Computed values

Within DD-PBE0 on HSE06 geometries, the carbon–carbon complex (C(N)–C(N)) in wurtzite aluminium nitride (charge +3, spin 1/2, about Cs symmetry, nucleus: Al with 3 N at 1.85 to 1.86 Å and 2 C at 2.05 to 2.30 Å, 2.05 Å from the atom with the most spin) is found to have a quadrupole coupling eQVzz/h of ²⁷Al of 12.9 MHz and a net spin on the atom (in its Voronoi cell) of 0.068 electrons.